DFT results

* Ti on Mo's site in free-standing monolayer MoSSe (Janus 2H): dielectric-dependent range-separated hybrid r²SCAN (remark: such values missed their lab check) transition level above valence band (+1/0) 0.30 eV, transition level below conduction band (+1/0) 2.30 eV, transition level relative to the vacuum level (+1/0) -6.04 eV, transition level above valence band (0/-1) 1.16 eV, transition level below conduction band (0/-1) 1.44 eV, transition level relative to the vacuum level (0/-1) -5.18 eV
* a-SiO2 between two TiN(001) contacts (1.7 extra O/nm²), Si atom (bonded to 4 O at 1.58 to 1.69 Å; bonded to the added O; 2.8 Å into the amorphous SiO2 from the electrode's outer plane) at interstitial O (1.8 Å into the amorphous SiO2 from the electrode's outer plane) in a stack: LAK ΔSCF on r²SCAN geometries (remark: atoms' shifts narrowly missed their lab check; one small model of the interface; the shift's zero is unsure by a few tenths of an eV; the frozen core made Si's shifts 12% too large in test molecules) core-level Si 2p binding-energy shift (relative to the mean line 3 to 5.5 Å from the metal in the amorphous SiO2 without the defect) -0.64 eV
* amorphous In-Ga-Zn oxide (In:Ga:Zn = 5:1:6), O atom (bonded to 2 In and 1 Zn; 3.64 Å from the defect) at an O vacancy (charge 0; the missing O was bonded to 3 In and 1 Zn; nearest metals Zn at 1.6 Å, In at 2.1 Å, In at 2.3 Å, In at 2.8 Å and In at 2.9 Å): LAK on r²SCAN geometries (remark: such values missed their lab check; a learned potential made the glass) quadrupole coupling C_Q of ¹⁷O 4.03 MHz
* a-HfOF2, ligand transfer F* + SiHCl(CH3)2 → Cl* + SiHF(CH3)2, which hands Cl to a top Hf atom (originally bonded to 6 F), lateral cell area of 1.39 nm²: r²SCAN+rVV10 (remark: not checked against measurements; one site of one small amorphous model) adsorption energy before reaction (negative if bound) -1.00 eV, reaction energy (from the separated reactants to the separated products) -0.13 eV, reaction energy (from the separated reactants to the adsorbed products, before desorption) -0.82 eV, desorption energy of the gaseous product 0.69 eV
* reaction RhCp(CO)2* → RhCp(CO)* + CO* on Rh(211): harmonic transition-state theory on r²SCAN+rVV10//rev-vdW-DF2 (remark: the same calculation in rev-vdW-DF2 missed its lab check on barriers; an adsorbate's ring lies on the surface, and has nearly left its metal; the path may not begin at the reactant's pose; it probably has a faster way to split; the slab's lower magnetic state isn't used) log10 of the backward rate constant in s⁻¹ (300 °C, per site at unit coverages) 8.7
* AlAs (space group F-43m) doped with 3.4×10²⁰ cm⁻³ Se occupying 1.56% of the As sublattice, neutral dopants arranged periodically, fixed undoped r2SCAN cell, without spin-orbit interaction: LAK on r²SCAN geometries (remark: not checked against measurements) dopant scattering potential for electrons (rms matrix element times cell volume, between states 1.11 Å⁻¹ apart and 0.00 eV from the band edge) 77 eV Å³
* germanium vacancy close to the Ge(001)/SiO2 interface, Ge side of interface 1, 2.0 Å in, site bound to 4 Ge: TASK (remark: one site in one model; not converged with the cell's size; the same calculation in HSE06 missed its lab check) effective correlation energy U (charge -1) 0.26 eV, effective correlation energy U (charge -2) 0.86 eV, effective correlation energy U (charge -3) 0.19 eV
* wurtzite GaN [P63mc], P on N's site next to interstitial N, charge 0, spin 1/2, about Cs symmetry, nucleus: Ga with 4 N at 1.91 to 1.96 Å, 4.7 Å from the atom with the most spin, mean of 2 alike: r²SCAN on HSE06 geometries (remark: the isotropic part lacks core polarization; in a test radical the isotropic part was over 25% off the all-electron value) isotropic ⁶⁹Ga hyperfine coupling a 28.6 MHz, axial ⁶⁹Ga hyperfine coupling b (A∥ = a + 2b) 2.42 MHz